With r2SCAN meta-GGA, we obtain for Mg₆Zn₅Ga [Cmmm] a resistivity times mean free path along worst axis of 9.87 ×10⁻¹⁶ Ω m².
Calculations on LaPdAl₄ [Cmcm] with r2SCAN meta-GGA yield a resistivity times mean free path along worst axis of 31.0 ×10⁻¹⁶ Ω m².